Computed values

Within r2SCAN+rVV10, C2/c GdNbO4(110) on Fm-3m SrTe(100) is found to have a work of separation of 0.97 J/m², a shortest distance across of 2.44 Å and an interface dipole of -1.09 eV.
Pb(111) on SnO2(101) was studied in r2SCAN+rVV10 (remark: this method failed a lab check: a work of adhesion's change between two substrates), where its work of separation equals 1.00 J/m², its work of adhesion (at most twice the metal's surface energy) equals 0.93 J/m² and its contact angle equals 0 degrees.